First-principles data

formula; symmetry; functional; remark; magnetic moment [μB/atom]
KAgO2; C2/m; r²SCAN; -; 0.00
tetragonal LaOF; P4/nmm; r2SCAN+rVV10; -; 0.00
half-Heusler LiMgP; F-43m, no. 216; HSE06; -; 0.00
vanadium oxyhydroxide; P21/c, no. 14; r2SCAN+rVV10; the magnetic order is undecided; 0.50